DFT results

Formula & System & Functional & Remark & ΔE$_{seg}$ (bulk Cu substitutional reference, negative = exothermic segregation) [eV] \\
\hline
Pb solute at the Σ3 (111)[1-10] STGB in fcc Cu & solute in place of a boundary-plane Cu atom, 1 per 0.66 nm² & r²SCAN & this method missed its lab check & 0.03 \\